Computed values

r²SCAN+rVV10 with HSE06 band edges run on Ir3Si4(100) on Sb2S3(100) (remark: this method failed a lab check: a barrier's change between two metals on one substrate) finished: electron barrier = 0.55 eV, hole barrier = 1.24 eV
HSE run on CuGaSe2(103) on top of AgAlS2(103) (remark: not checked against measurements) finished: valence offset (film less substrate) = 1.18 eV, conduction offset (film less substrate) = -0.64 eV
r²SCAN+rVV10 run on CdP2(100) on a BeO(10-10) substrate finished: work of separation = 0.43 J/m², shortest distance across = 2.50 Å, interface dipole = 0.14 eV
r²SCAN run on La dopant on the interfacial W site of the WSi2(110)/Si(001) contact, at a coverage of 1.12 × 10¹⁴ atoms cm⁻² (remark: another sort of site lies lower; an idealized interface; this method failed its lab check) finished: energy relative to the main interface site (in place of Si, in the first atomic layer of WSi2) = -1.00 eV, energy relative to the main interface site (in place of Si, in the first atomic layer of Si) = -1.10 eV, energy relative to the main interface site (in place of W, in the interface) = 0.00 eV, energy relative to the main interface site (in place of W, in the second atomic layer of WSi2) = 0.47 eV, energy relative to the main interface site (in place of W, in the interior of WSi2) = 5.84 eV, energy relative to the main interface site (in place of Si, in the interior of WSi2) = 5.90 eV
r²SCAN+rVV10 run on YCrO3(001) on a SrTiO3(110) substrate finished: work of separation = 3.30 J/m², shortest distance across = 1.90 Å, interface dipole = -0.17 eV
HSE06 + SOC run on ZnCdSe (Zn content 56.25%)/CdS heterojunction on a (001) Zn0.5625Cd0.4375Se substrate finished: electron barrier from the first layer into the second = -0.257 eV, hole barrier from the first layer into the second = 0.566 eV, calculated first layer's gap = 1.802 eV, calculated second layer's gap = 2.111 eV
r²SCAN with HSE06 band edges run on interface between MoNi4 and Ga2AsSb(001) (remark: this method failed its lab check) finished: electron barrier = 0.22 eV, hole barrier = 0.19 eV
a dielectric-dependent hybrid + SOC run on SrSnO3/BiScO3 heterojunction on a (001) SrSnO3 substrate (remark: this method failed a lab check: barrier for electrons) finished: electron barrier from the first layer into the second = 0.547 eV
r²SCAN run on BiRu on amorphous Al2O3 (remark: a learned potential made the glass) finished: work function of the parted electrode = 3.998 eV, unrelaxed work of separation = 0.128 J/m²
r²SCAN with HSE06 band edges run on interface between CoGa and CdSe(10-10) (remark: this method failed a lab check: a barrier's change between two contacts on one III–V crystal; this method failed a lab check: a barrier's change between two nitrides or other such compounds on Si or Ge) finished: electron barrier = -0.04 eV, hole barrier = 1.46 eV
r²SCAN run on Mo in contact with a-HfO2 (remark: a learned potential made the glass; this method failed a lab check: effective work function on HfO₂) finished: effective work function = 3.986 eV
r²SCAN with HSE06 band edges run on PdCoO2 on Ge(111) (remark: this method failed its lab check) finished: electron barrier = 0.65 eV, hole barrier = 0.00 eV